First-principles data

## otherwise H-covered Si(110), reaction Si2H6(g) → Si2H5* + H* (dissociative adsorption) at two bonded surface atoms (bare Ge and bare Ge), 1.25 nm² cell
r²SCAN+rVV10 results
zero-point vibrational energy (ZPVE) correction to the barrier height, measured from the adsorbed state: -0.02 eV
zero-point vibrational energy (ZPVE) correction to the TS energy, relative to the separated reactants: 0.00 eV
ZPE(adsorbed state before reaction) − ZPE(separated reactants): 0.02 eV
zero-point vibrational contribution to the energy of reaction, with the separated reactants as the zero of energy and the product as the final state: 0.05 eV

## COS adsorbed on TiN(111), with a full layer of NH in the places of the next N, coverage 1.08 per nm², intact
r²SCAN+rVV10 results
remark: an idealized termination; at best metastable, as a reacted form is lower in r2SCAN+rVV10
Q_Bader(adsorbate), net: -0.01 e
ΔΦ: 0.01 eV